Computed values

Compound & Symmetry & Case & Functional & Remark & Defect-induced change in the 1s binding energy of one carbon atom 4.7 Å from the center of the defect (initial-state model, relative to the perfect crystal) [eV] \\
\hline
4H-silicon carbide & P6_3mc & Cl_C–B_C, 4H, q = 0, C site with 4 Si at 1.88–1.90 Å and C site with 4 Si at 1.89 Å & r2SCAN & such values missed their lab check & -0.14 \\